{"compound": "LaYTe6", "space_group": "Amm2", "system": "+2.4% biaxial strain in the (001) plane", "method": "r2SCAN+rVV10", "calculated energy band gap [eV]": 0.00}